Calculated properties

GGA-PBE gives MgCu5Al2 (space group P4/mmm) a shear modulus of 43.4 GPa and a Young's modulus of 115 GPa.
r²SCAN predicts that Sr2LuTaO6 (space group I4/m) has a formation energy of -3.5 eV per atom.
r2SCAN+U predicts that Cu2Co9O11 (space group I-4m2) (remark: the magnetic order is undecided) has a magnetic moment of 0.1 μB per atom.
GGA-PBE gives CrAs (space group No. 194) a density of 6.47 g/cm³, an energy above competing phases of 18 meV/atom, a cohesive energy of 3.73 eV/atom and a states at Fermi level of 0.39 per eV per atom. In experiments on CrAs (B31 (MnP type), Pnma), the density is 6.81 g/cm³.
vdW-DF3-opt2 gives DyAgS$_2$ (space group No. 164) a formation energy of -1.4 eV per atom.
r²SCAN gives AlO(OH) (space group No. 36) a magnetic moment of 0.0 μB per atom.
PBEsol+DMFT at 600 K with a fixed double counting, paramagnetic predicts that TiVAs2 (space group P-3m1) (double counting: fixed, kelvin: 600) has a paramagnet's gap by DMFT of 0.0 eV, a mass enhancement by DMFT of 1.9, an electronic heat capacity coefficient γ by DMFT, per formula unit of 18.0 mJ/(mol K²), a paramagnet's largest lasting local moment along one axis by DMFT of 0.9 μB and a largest instantaneous local moment along one axis by DMFT of 2.07 μB.
r2SCAN linear response, Monte Carlo predicts that O3-CoO$_2$ has a Néel temperature by linear response of 77 K.
r2SCANh gives RbSbO$_3$ (space group No. 221) a formation energy of -1.6 eV per atom.
GGA-PBE predicts that orthorhombic YMnO$_3$ has a magnetic moment of 0.0 μB per atom. When YMnO3 (hexagonal, P63cm) is measured, the saturation moment per atom is 0.04 μB (in a saturating field, average per Mn over oxygen-deficient strained film on Al2O3 with coexisting ferromagnetic and antiferromagnetic regions, SQUID magnetometry).
r²SCAN predicts that FeRhAs$_4$ (space group No. 10) has a calculated band gap of 0.0 eV.
GGA-PBE predicts that MoNi$_4$Rh$_4$ (space group No. 139) has a magnetic moment of 0.0 μB per atom.